Calculated properties

When the reaction O-Al(OH)(OiPr)* + H2O → O-Al(OH)2* + iPrOH (co-reactant's ligand exchange; following O-H* + AlMe2(OiPr) → O-AlMe(OiPr)* + CH4 and then O-AlMe(OiPr)* + H2O → O-Al(OH)(OiPr)* + CH4; the grafted Al is bonded to one O and one OH of the surface) on α-cristobalite SiO₂(101) at a hydroxyl coverage of 4.9 nm⁻² (one OH per silanol Si) (simulation cell of area 1.63 nm²) is calculated with transition-state theory on HSE06-D3(BJ)//r2SCAN+rVV10 with a CCSD(T) cluster correction (remark: r2SCAN+rVV10 missed its lab check on barriers; the products lie above the transition state), the log10 of the rate constant of crossing the barrier in s⁻¹ (from the adsorbed state, 100 °C) is 8.6, the log10 of the rate constant of crossing the barrier in s⁻¹ (from the adsorbed state, 200 °C) is 9.5, the log10 of the rate constant of crossing the barrier in s⁻¹ (from the adsorbed state, 300 °C) is 10.0 and the log10 of the rate constant of crossing the barrier in s⁻¹ (from the adsorbed state, 400 °C) is 10.5.

When the etch step (*Si)(*SiH)SiI2 → the surface without it + SiI2(g) (SiI2 leaving; once the site has reacted with 1 HI) on Si(110), with one H on each top Si atom (1.25 nm² cell) is calculated with transition-state theory on RPBE//r2SCAN+rVV10 (remark: r2SCAN+rVV10 missed its lab check on barriers), the log10 of the rate constant of crossing the barrier in s⁻¹ (25 °C) is 2.2, the log10 of the rate constant of crossing the barrier in s⁻¹ (250 °C) is 7.2 and the log10 of the rate constant of crossing the barrier in s⁻¹ (600 °C) is 9.9.